Calculated properties

compound	symmetry	system	theory	largest atomic spin magnetic moment [Bohr magnetons]
triclinic C<sub>12</sub>H<sub>10</sub>CuN<sub>12</sub>	P-1	(001) biaxial strain, ε<sub>∥</sub> = +1.5%, ε<sub>⊥</sub> = 0	PBE0-1/3	0.786